Computed values

orthorhombic Cu2RhZr3 [Cmmm, no. 65]
functional: PET-OMAD-S (machine-learned potential)
formation energy: -0.34 eV per atom